Computed values

bare Ir(111) surface, surface Ir atom (bonded to 9 Ir, and to C of the adsorbate; 0.1 Å above the adsorbate-free surface's top heavy atom; one of 3 alike) beside intact adsorbed dicobalt hexacarbonyl tert-butylacetylene, surface coverage 0.63 nm⁻² by r2SCAN ΔSCF on r2SCAN+rVV10 geometries (remark: its lab check passed, but had no case like this; partly dissociated, with a bond stretched by over 18%; at best metastable, as a reacted form is lower) -> core-level Ir 4f7/2 binding energy (from the Fermi level, calibrated to one measured line) 60.75 eV, core-level Ir 4f7/2 binding-energy shift (relative to the substrate's own line) -0.06 eV, initial-state part of the Ir 4f7/2 shift (relative to the substrate's own line) -0.24 eV, final-state (screening) part of the Ir 4f7/2 shift (relative to the substrate's own line) 0.18 eV